Simulation summary

r²SCAN gives Mg5ZnS6 [C2/m] (uniaxially strained by +1% along [100]) a longest S bond length in the first coordination shell of 2.619 Å and an avg. transverse strain εT of -0.221 %.
GGA-PBE predicts that PbAs2S4 [Pnma] (+1.5% (010) biaxial strain) has a longest S bond length in the first coordination shell of 2.516 Å and a lattice strain Δd/d0 of the (010) planes of -0.333 %.
GGA-PBEsol predicts that Mg3ZnS3Se [Pmm2] (-1% (001) biaxial strain) has a longest S bond length in the first coordination shell of 2.455 Å and a lattice strain Δd/d0 of the (001) planes of 1.383 %.
GGA-PBE predicts that SnGe3S2Se2 [Imm2] (at 2 GPa) has a longest S bond length in the first coordination shell of 2.723 Å and a dilatation ΔV/V of -7.196 %.
PBE+D3(BJ) gives Sn2PtS5Se [Cm] (+2% (100) biaxial strain) a longest S bond length in the first coordination shell of 2.625 Å and a lattice strain Δd/d0 of the (100) planes of -0.740 %.
PBE+D3(BJ) predicts that Pt3S2Se4 [C2/m] (-0.8% (001) biaxial strain) has a longest S bond length in the first coordination shell of 2.406 Å and a lattice strain Δd/d0 of the (001) planes of 1.468 %.
PBE+D3(BJ) gives TaMo3S6Se2 [Pm] (+2% (001) biaxial strain) a longest S bond length in the first coordination shell of 2.446 Å and a lattice strain Δd/d0 of the (001) planes of -0.603 %.
PBE+D3(BJ) gives Sb2SSeI2 [P21/m] (uniaxially strained by -1.6% along [001]) a longest S bond length in the first coordination shell of 2.687 Å and an avg. transverse strain εT of 0.406 %.
GGA-PBEsol gives LiFeS2O8 [C2/m] (at 2 gigapascals) a longest S bond length in the first coordination shell of 1.502 Å.
GGA-PBE predicts that MnS [Cmc21] has a longest S bond length in the first coordination shell of 2.383 Å.
r²SCAN predicts that Ga4S3Te3 [Immm] has a longest S bond length in the first coordination shell of 2.794 Å.
PBE+D3(BJ) gives ZrTiSn2S8 [P2/m] (+1.6% biaxial strain in the (001) plane) a longest S bond length in the first coordination shell of 2.640 Å and a lattice strain Δd/d0 of the (001) planes of -1.313 %.
GGA-PBEsol gives BaZnOS [Cmcm] a longest S bond length in the first coordination shell of 2.306 Å.
GGA-PBE gives LiCuZrS3 [Cmcm] (+0.75% (001) biaxial strain) a longest S bond length in the first coordination shell of 2.327 Å and a lattice strain Δd/d0 of the (001) planes of -0.202 %.
PBE+D3(BJ) gives W2MoReS8 [Pmm2] (-0.75% (010) biaxial strain) a longest S bond length in the first coordination shell of 2.432 Å.
GGA-PBE predicts that In4S5Se [C2] (at 4 gigapascals) has a longest S bond length in the first coordination shell of 2.745 Å and a dilatation ΔV/V of -5.050 %.